Simulation summary

Crystal  Symmetry  System  Functional  Remark  Result
m-hafnia  -  Cu interstitial complexed with a Sc dopant on a Hf site (Cu(i)–Sc(Hf)), charge +2, atom: Sc with 7 O at 2.04 to 2.30 Å and 1 Cu at 2.55 Å, part of the defect  r2SCAN ΔSCF  such values missed their lab check, which had only other elements  core-level Sc 2p binding-energy shift (relative to Sc on Hf's site at charge -1) 0.61 eV; initial-state part of the Sc 2p shift (relative to Sc on Hf's site at charge -1) 0.64 eV; final-state (screening) part of the Sc 2p shift (relative to Sc on Hf's site at charge -1) -0.03 eV
wurtzite AlN  P63mc  Sc on Al's site next to interstitial H, charge -1, atom: Sc with 1 H at 1.83 Å and 4 N at 2.07 to 2.12 Å, part of the defect  r2SCAN ΔSCF  such values missed their lab check, which had only other elements  core-level Sc 2p binding-energy shift (relative to Sc on Al's site at charge 0) -0.90 eV; initial-state part of the Sc 2p shift (relative to Sc on Al's site at charge 0) -0.82 eV; final-state (screening) part of the Sc 2p shift (relative to Sc on Al's site at charge 0) -0.08 eV